First-principles data

- C (carbon) [Fd-3m, no. 227], uniaxial tension along [111] superimposed on a constant hydrostatic tensile stress of 2 GPa, other stress components relaxed, stress and strain relative to the hydrostatic state: r²SCAN bond length d of the most stretched C–C pair at a tensile strain of 0% 1.543 Å, bond length d of the most stretched C–C pair at a tensile strain of 1% 1.558 Å, bond length d of the most stretched C–C pair at a tensile strain of 2.5% 1.582 Å, bond length d of the most stretched C–C pair at a tensile strain of 5% 1.625 Å, bond length d of the most stretched C–C pair at a tensile strain of 7.5% 1.674 Å, bond length d of the most stretched C–C pair at a tensile strain of 10% 1.729 Å
- the reaction SiCl* → Cl* + Si* on Ni(111): RPBE//rev-vdW-DF2 activation barrier relative to the adsorbed reactant 0.92 eV
- Si–H bond-breaking reaction of silicon with HF in aqueous media (cluster model: Si(SiH3)F2–H), associative attack at 1 molar etchant, with 3 more water molecules included explicitly: DLPNO-CCSD(T)/CBS//B3LYP-D4 plus ωB97M-V/SMD solvation (remark: this method missed its lab check; the change with temperature is unreliable) log10 of the Eyring rate constant per bond (s⁻¹) at 80 °C and 1 M etchant 2.9
- In-Ga-Zn oxide (amorphous, 5:1:6 metal atomic ratio), H atom (neighbours In at 1.85 Å (which has 5 O), In at 2.13 Å (5 O); nearest O at 2.71 and 2.74 Å) at an O vacancy holding one H (charge +1; as H on metal; the missing O was bonded to 3 In; nearest metals In at 2.1 Å, In at 2.3 Å, In at 2.6 Å, In at 2.9 Å and In at 3.3 Å): HSE06 on r2SCAN geometries (remark: such values missed their lab check, which had only other elements; a learned potential made the glass) ²H NMR quadrupolar coupling parameter C_Q 0.054 MHz, quadrupolar asymmetry parameter η_Q 0.09
- the aqueous equilibrium [Zn(C3H4N2)(H2O)5]²⁺ ⇌ [Zn(C3H4N2)(OH)(H2O)3]⁺ + H2O + H⁺, ligand, in any protonation state: imidazole: ωB97M-V/SMD//B3LYP-D4 with no outer waters and a literature proton hydration energy (remark: this method missed its lab check; the method's mean absolute error on like measurements is 4.1 log units) acid ionization constant (pK_a) at 25 °C 6.1, standard Gibbs free energy of reaction at 25 °C 34.7 kJ/mol
- a-SiO2 (4.1 OH/nm²), band of the symmetric C-H stretch of CH2 bonded to C and N (mixed with the symmetric C-H stretch of CH3 bonded to N; 2 modes per cell) at the reacting site before the step O-H* + O-Hf(NEtMe)3* → (O)2Hf(NEtMe)2* + HNEtMe (earlier: Hf(NEtMe)4 binds at O-H and loses NEtMe as HNEtMe), cell area 1.5 nm²: rev-vdW-DF2 (remark: such values missed their lab check in r2SCAN+rVV10; one small patch, and a learned potential made the glass) intensity-weighted band centre (harmonic) 2856 1/cm
- Al2O3 (amorphous, 7.2 surface F per nm²), surface Al atom (bonded to F and 4 O, and to F of the adsorbate; 3.5 Å below the adsorbate-free surface's top heavy atom) beside reacted NF3 (split into NO (with O from the slab, with no bond to the surface) and 3 × F (on Al)), surface coverage 0.90 nm⁻²: r2SCAN ΔSCF on r2SCAN+rVV10 geometries (remark: its lab check passed, but had no case like this; one small patch, and a learned potential made the glass; the surface is metastable, as it has a lower form; other products may be lower) Al 2p3/2 BE shift from the substrate signal 0.50 eV, initial-state contribution to the Al 2p3/2 core-level shift relative to the substrate peak 0.40 eV, final-state contribution to the Al 2p3/2 core-level shift relative to the substrate peak 0.10 eV
- one magnesium atom on free-standing monolayer 1H-WSe2 with oxygen in place of one selenium of the upper face: r2SCAN+rVV10 (remark: not checked against measurements) out-of-plane diffusion barrier across the sheet from the top side, from the landing site 4.42 eV, permeation barrier through the sheet from the lower side, relative to the adsorption site where the atom lands 3.77 eV
- H interstitial in 2:1:3 (In:Ga:Zn) amorphous In-Ga-Zn oxide, E_F at the CBM, referenced to ½H2: HISS (remark: a learned potential made the glass; the activation energy is too high, to judge by measurements) σ over samples of min E_f + E_m (long-range), charge +1 0.14 eV
- amorphous HfO2 surface with an OH density of 6.7 nm⁻², reaction OH* + CF3COOH → O2CCF3* + H2O, at a gas pressure of 10 Pa, in a 1.19 nm² simulation cell: transition-state theory on r2SCAN+rVV10 (remark: this method missed its lab check on sticking probabilities; an upper limit; no saddle was found; one patch of a glass that a learned potential made; with estimated vibrations) log10 of the reactive sticking coefficient at 250 °C 0.0
- GaN (gallium mononitride), Ge_Ga-v_Ga pair, charge +1, spin 3/2, about C1 symmetry, nucleus: Ga with 4 N at 1.93 to 1.94 Å, 3.89 Å from the atom with the most spin, mean of 3 alike: r2SCAN on HSE06 geometries (remark: the ground state is unsure) ⁶⁹Ga quadrupole coupling constant 10.7 MHz, net unpaired spin inside the atomic Voronoi polyhedron -0.006 electrons
- gas-phase reaction Al(N(CH3)2)2(CH3) → Al(N(CH3)2)(CH3N)(CH3) + CH3: a collision-limit estimate on r2SCAN-D4//PBE0-D3(BJ) with Lindemann falloff (remark: not checked against measurements) lg(k_upper / s⁻¹) at 300 °C, 100 Pa of N2 -9.5
- Si dangling bond back-bonded to two Si and one O near the Al2O3/Si(001) interface, 0.6 Å into the Si from interface 2, the lower (001) face of Si against Al2O3, total charge 0, reaction: Si• + H2 → Si-H + H: r2SCAN+rVV10 (remark: one path at one site in one model; the released atom ends up bonded, not free; the same calculation in HSE06 missed its lab check) initial-state energy on the reaction path, measured from the bare neutral dangling bond and isolated H2 -0.02 eV, apparent activation energy relative to the separated neutral dangling bond and gas-phase H2 0.87 eV, total-energy change from separated reactants to separated products 1.13 eV
- W (wolfram) [Pm-3n, no. 223], H_i migration, tunneling neglected: r2SCAN + harmonic transition-state theory (remark: this method missed its lab check on activation energies) deuterium-to-hydrogen diffusivity ratio at 100 °C 0.82, deuterium-to-hydrogen diffusivity ratio at 400 °C 0.77, deuterium-to-hydrogen diffusivity ratio at 800 °C 0.73
- O-vacancy defect near the interface of an amorphous La2O3 film on amorphous HfO2, 4-coordinated site (all La) in amorphous La2O3, 3.5 Å away from interface 2: TASK (remark: one site in one model; a nearby site is lower; a lower state of another sort isn't counted; not converged with the cell's size; a lower structure may be missing; the same calculation in HSE06 missed its lab check) E_t − E_v (+2/+1), a-La2O3 3.22 eV
- dissociation of adsorbed BN into adsorbed B and adsorbed N on the Si-terminated (111) surface of C54 TiSi2: harmonic transition-state theory on RPBE//rev-vdW-DF2 (remark: the surface itself rearranges; the barrier may be too low, as DFT didn't follow the whole path) log10 of the rate constant of the forward reaction in s⁻¹ at 200 °C -0.9, log10 of the rate constant of the forward reaction in s⁻¹ at 300 °C 1.6, log10 of the rate constant of the forward reaction in s⁻¹ at 400 °C 3.3, base-10 logarithm of the per-site reverse rate constant in s⁻¹ at 300 °C and unit coverages 0.9
- NiAl (nickel monoaluminide) [Pm-3m, no. 221], solute Ta atoms, chemical potentials bounded by the elemental phases or spontaneous vacancy formation, competing compounds not considered: optB86b-vdW on r2SCAN geometries (remark: the same calculation in r2SCAN missed its lab check; this route is in doubt) equilibrium E_a for Ni-vacancy-assisted diffusion from the ground-state site, Ni-rich 6.28 eV, equilibrium activation energy Q for diffusion via Al vacancies in the Ni-rich limit, measured from its lowest-energy site 2.46 eV, equilibrium activation energy Q for diffusion via Ni vacancies in the Al-rich limit, measured from its lowest-energy site 3.09 eV, equilibrium E_a for Al-vacancy-assisted diffusion from the ground-state site, Al-rich 3.52 eV
- conversion of adsorbed Al(CH3)3Cl and adsorbed Ti(CH3)Cl2 into adsorbed Ti(CH3)2Cl2 and adsorbed Al(CH3)2Cl on Al-terminated Al3Ti(110): rev-vdW-DF2 (remark: this method puts whole depositions too far uphill; an adsorbate has partly split) surface reaction energy ΔE, each adsorbate in its own cell -0.61 eV
- 4-layer stack of InSe in AbbA CaaC AbbA BccB stacking, stacking sequence read from the bottom up, capital letters denote anions: optB86b-vdW (remark: not checked against measurements) VBM energy with the top-side vacuum level set to zero -5.608 eV, conduction band edge with respect to the vacuum level above the slab -4.933 eV
- Th segregated to the coincidence interface between Ir(111) and Ti(0001), areal solute density 1/1.02 nm⁻², commensurate 16:13 surface cells, θ = 13.9°, ε(Ti) = 2.7%, 2.7%: GGA-PBEsol (remark: the same calculation in r2SCAN missed its lab check; an idealized interface, with no sites tried inside the Ti; the interface's composition is only metastable; a lower structure may exist; the conductor would break within itself first) ΔW_sep per solute atom (Rice-Wang), solute on the Ti fracture surface, negative for embrittlement 0.29 eV
- electron-induced dipolar dissociation of gaseous Bi(OH)3 into Bi(OH)2⁺ and OH⁻: CCSD(T)//ωB97X-D3(BJ) (remark: not checked against measurements) reaction threshold energy from thermochemistry at 0 K 9.10 eV
- H-capped GaP(001)-2×2, reaction AsH3(g) + H* → AsH2* + H2(g) (exchange with a surface group; the molecule's H atom bonds to the surface group's H atom, and the rest of the molecule stays on the surface) at a surface P atom, dimers with one H each, 1.18 nm² simulation cell: ωB97M-V//r2SCAN+rVV10 (remark: not checked against measurements) energy of adsorption before reaction, with negative values for bound states -0.33 eV, reaction energy ΔE, separated reactants → separated products 0.56 eV, reaction energy ΔE, separated reactants → adsorbed products (before desorption) 0.50 eV, ΔE_des of the gaseous product 0.06 eV
- B_Si at the (114)[1-10] symmetric tilt grain boundary in C11b WSi2, Γ = 1/0.82 atoms/nm²: RPBE (remark: not checked against measurements) E_seg at the most stable segregation site, relative to a substitutional site in bulk WSi2 (negative if bound) -1.17 eV
- regular Si-N bond near the interface of Si3N4 on Si(001), 0.5 Å into the Si from interface 1, total charge 0, reaction: Si-N + H2O → Si-OH + H-N: HISS (remark: one path at one site in one model; not checked against measurements) activation energy for the reverse reaction, E_a,r 0.84 eV